Computed values

Ta(OEt)5 adsorbed on α-cristobalite SiO2(101) with 4.9 single silanols per nm² (coverage 0.61 per nm², intact) was studied in RPBE-D3//r²SCAN+rVV10 (remark: the same calculation in r2SCAN+rVV10 missed its lab check; counts from the monomer, though the vapour can be largely dimers), where its adsorption energy (negative if bound) equals -1.27 eV.